In2Al2NAs3 (P-4m2) / PET-OMat-S (machine-learned potential) / volume 22.8 Å³/atom